Calculated properties

Within DFT (r2SCAN), a self-trapped hole in calcium hafnium oxide Ca2HfO4 [Pbam, no. 55] is found to have a trapping energy of 0.45 eV, a level above valence band of 1.47 eV, a distortion energy of 1.02 eV and a hopping barrier of 0.15 eV.